First-principles data

At the r2SCAN+U shifted to the HSE06 gap level, triclinic Na4Ni5O10 (P-1, no. 2) shows a long-wavelength limit of the optical refractive index n_∞ of 2.41, a high-frequency dielectric constant ε_∞ of 5.80, a refractive index at 589 nm of 2.92, a zero-frequency electronic birefringence Δn(0) of 0.488, an optical birefringence at 589 nm of 0.879 and a photon energy at which the direct absorption coefficient reaches 1 μm⁻¹ of 2.05 eV. According to r2SCAN+rVV10 shifted to the HSE06 gap, tetragonal ZnGa2Po4 (P-42m, no. 111) has a long-wavelength limit of the optical refractive index n_∞ of 3.62, a high-frequency dielectric constant ε_∞ of 13.1, a refractive index at 589 nm of 4.04, a zero-frequency electronic birefringence Δn(0) of 0.005, an optical birefringence at 589 nm of 0.454 and a photon energy at which the direct absorption coefficient reaches 1 μm⁻¹ of 0.61 eV. At the r2SCAN shifted to the HSE06 gap level, orthorhombic CsTm2Cu3Se5 (Cmcm, no. 63) shows a long-wavelength limit of the optical refractive index n_∞ of 2.69, a high-frequency dielectric constant ε_∞ of 7.24, a refractive index at 589 nm of 3.01, a zero-frequency electronic birefringence Δn(0) of 0.114, an optical birefringence at 589 nm of 0.185 and a photon energy at which the direct absorption coefficient reaches 1 μm⁻¹ of 2.43 eV. According to r2SCAN+rVV10 shifted to the HSE06 gap, monoclinic SrSiAs2 (C2/c, no. 15) has a long-wavelength limit of the optical refractive index n_∞ of 3.00, a high-frequency dielectric constant ε_∞ of 8.97, a refractive index at 589 nm of 3.47, a zero-frequency electronic birefringence Δn(0) of 0.057, an optical birefringence at 589 nm of 0.113 and a photon energy at which the direct absorption coefficient reaches 1 μm⁻¹ of 1.97 eV. According to r2SCAN+rVV10 shifted to the HSE06 gap, orthorhombic KNaSe3 (Cmc2_1, no. 36) has a long-wavelength limit of the optical refractive index n_∞ of 2.54, a high-frequency dielectric constant ε_∞ of 6.46, a refractive index at 589 nm of 2.88, a zero-frequency electronic birefringence Δn(0) of 0.930, an optical birefringence at 589 nm of 1.312 and a photon energy at which the direct absorption coefficient reaches 1 μm⁻¹ of 1.79 eV. At the r2SCAN shifted to the HSE06 gap level, KTaV2O8 (Pnma) shows a long-wavelength limit of the optical refractive index n_∞ of 2.00, a high-frequency dielectric constant ε_∞ of 4.01, a refractive index at 589 nm of 2.07, a zero-frequency electronic birefringence Δn(0) of 0.039, an optical birefringence at 589 nm of 0.036 and an Abbe number (ν_d) of 21. At the r2SCAN+rVV10 shifted to the HSE06 gap level, orthorhombic Ba2SeF2 (Fddd, no. 70) shows a long-wavelength limit of the optical refractive index n_∞ of 1.92, a high-frequency dielectric constant ε_∞ of 3.69, a refractive index at 589 nm of 1.99, a zero-frequency electronic birefringence Δn(0) of 0.020, an optical birefringence at 589 nm of 0.030 and an Abbe number (ν_d) of 19. According to r2SCAN shifted to the HSE06 gap, triclinic CaPuO2(SeO3)2 (P-1, no. 2) has a long-wavelength limit of the optical refractive index n_∞ of 1.92, a high-frequency dielectric constant ε_∞ of 3.69, a refractive index at 589 nm of 2.00, a zero-frequency electronic birefringence Δn(0) of 0.106, an optical birefringence at 589 nm of 0.128 and a photon energy at which the direct absorption coefficient reaches 1 μm⁻¹ of 2.59 eV. At the r2SCAN+rVV10 shifted to the HSE06 gap level, orthorhombic Cs3CuCl5 (Ibam, no. 72) shows a long-wavelength limit of the optical refractive index n_∞ of 1.67, a high-frequency dielectric constant ε_∞ of 2.78, a refractive index at 589 nm of 1.74, a zero-frequency electronic birefringence Δn(0) of 0.034, an optical birefringence at 589 nm of 0.064 and a photon energy at which the direct absorption coefficient reaches 1 μm⁻¹ of 2.34 eV. According to r2SCAN+rVV10 shifted to the HSE06 gap, triclinic C14H14Cl2FeN3O3 (P-1, no. 2) has a long-wavelength limit of the optical refractive index n_∞ of 1.76, a high-frequency dielectric constant ε_∞ of 3.11, a refractive index at 589 nm of 1.81, a zero-frequency electronic birefringence Δn(0) of 0.277, an optical birefringence at 589 nm of 0.299 and an Abbe number (ν_d) of 23. According to r2SCAN+rVV10 shifted to the HSE06 gap, monoclinic RbPrSiTe4 (P2_1/m, no. 11) has a long-wavelength limit of the optical refractive index n_∞ of 2.62, a high-frequency dielectric constant ε_∞ of 6.85, a refractive index at 589 nm of 2.98, a zero-frequency electronic birefringence Δn(0) of 0.164, an optical birefringence at 589 nm of 0.343 and a photon energy at which the direct absorption coefficient reaches 1 μm⁻¹ of 2.12 eV. At the r2SCAN shifted to the HSE06 gap + spin-orbit coupling level, trigonal CaMg2Bi2 (P-3m1, no. 164) shows a long-wavelength limit of the optical refractive index n_∞ of 3.47, a high-frequency dielectric constant ε_∞ of 12.0, a refractive index at 589 nm of 4.35, a zero-frequency electronic birefringence Δn(0) of 0.105, an optical birefringence at 589 nm of 0.148 and a photon energy at which the direct absorption coefficient reaches 1 μm⁻¹ of 0.82 eV. According to r2SCAN+rVV10 shifted to the HSE06 gap, monoclinic C8H18N2O4 (C2/m, no. 12) has a long-wavelength limit of the optical refractive index n_∞ of 1.56, a high-frequency dielectric constant ε_∞ of 2.44, a refractive index at 589 nm of 1.57, a zero-frequency electronic birefringence Δn(0) of 0.119, an optical birefringence at 589 nm of 0.126 and an Abbe number (ν_d) of 69. According to r2SCAN shifted to the HSE06 gap, trigonal BaNpTcO6 (P312, no. 149) has a long-wavelength limit of the optical refractive index n_∞ of 2.20, a high-frequency dielectric constant ε_∞ of 4.85, a refractive index at 589 nm of 2.41, a zero-frequency electronic birefringence Δn(0) of 0.337, an optical birefringence at 589 nm of 0.525 and a photon energy at which the direct absorption coefficient reaches 1 μm⁻¹ of 2.42 eV. At the r2SCAN+U shifted to the HSE06 gap level, triclinic AgMnHF6 (P1, no. 1) shows a long-wavelength limit of the optical refractive index n_∞ of 2.07, a high-frequency dielectric constant ε_∞ of 4.27, a refractive index at 589 nm of 2.27, a zero-frequency electronic birefringence Δn(0) of 0.823, an optical birefringence at 589 nm of 1.040 and a photon energy at which the direct absorption coefficient reaches 1 μm⁻¹ of 1.63 eV. At the r2SCAN+rVV10 shifted to the HSE06 gap level, trigonal WMo2Se2S4 (P3m1, no. 156) shows a long-wavelength limit of the optical refractive index n_∞ of 3.44, a high-frequency dielectric constant ε_∞ of 11.8, a refractive index at 589 nm of 4.12, a zero-frequency electronic birefringence Δn(0) of 0.789, an optical birefringence at 589 nm of 1.354 and a photon energy at which the direct absorption coefficient reaches 1 μm⁻¹ of 1.87 eV.